Calculated properties

Crystal & Functional & Remark & BDE(0 K) [eV] \\
\hline
gas-phase ReH$_{3}$ fragmenting into ReH$_{2}$ and atomic hydrogen & PBE0-D3(BJ)//ωB97X-D3(BJ) & not checked against measurements; a ground state's spin is unsure & 2.60 \\
gas-phase dissociation MoMe(CO)3 → Mo(CO)3 + CH3 & CCSD(T)//ωB97X-D3(BJ) & not checked against measurements & 1.60 \\